{"compound": "bcc W Σ5 (210)[001] symmetrical tilt grain boundary containing F", "system": "substitutional solute on the W site, 1.11 atoms nm⁻²", "method": "DFT (r2SCAN)", "nearest-neighbour F–W spacing (minimum) [Å]": 2.18, "fluorine solute charge by Bader partitioning [e]": -0.82, "extra boundary-normal displacement of the grains compared with the clean boundary (positive = expansion) [Å]": -0.05}